Computed values

Calculations on an O atom (bonded to 2 In and 1 Ga at 1.88 to 2.16 Å) in a-InGaZnO4 at a low density of 5.24 g/cm³ (undefected host, quenched structure no. 8) with LAK on r²SCAN geometries (remark: such values missed their lab check; a learned potential made the glass) yield a quadrupole coupling C_Q of ¹⁷O of 3.20 MHz.